Computed values

Calculations on (0001) cleavage through a layer of substitutional W on Ru sites in Ru [P63/mmc] (W coverage 3.95 atoms nm⁻² or 1 per 4 primitive 1×1 cells, no net cell charge, cleavage through a 2.13 Å interlayer gap) with RPBE on rescaled r²SCAN geometries (remark: not checked against measurements) yield a change in unrelaxed cleavage energy per W atom with respect to the pristine crystal of 0.26 eV, a rigid-block cohesive strength estimated at the separation of maximum traction in r2SCAN of 36.0 GPa and a relative change in peak traction compared with the pure crystal, estimated at the r2SCAN peak opening of 3.0 %.